| formula | method | remark | 298 K activation enthalpy for the singlet channel measured from the separated-reactant asymptote [kJ/mol] |
|---|---|---|---|
| gas-phase formation of SiH₂(OCH₃)₂ and BH₂OCH₃ from SiH(OCH₃)₃ and BH₃ via ligand exchange | CCSD(T)//ωB97X-D3(BJ) | not checked against measurements | 0.6 |
| the gas-phase protolysis SiHCl3 + CH3CH2OH → SiCl3OCH2CH3 + H2 | CCSD(T)//ωB97X-D3(BJ) | the same calculation in ωB97M-V missed its lab check on activation energies | 117.5 |